Calculated properties

[r2SCAN] Si segregated to the Σ3 (111)[1-10] symmetric tilt GB in body-centred cubic W, interstitial, 5.75 solute atoms per nm² (remark: the solute changed the boundary's structure): shortest Si–W interatomic distance = 2.39 Å, net atomic charge of the Si solute from Bader analysis = -0.41 e, additional expansion perpendicular to the boundary plane vs. the clean boundary = 0.55 Å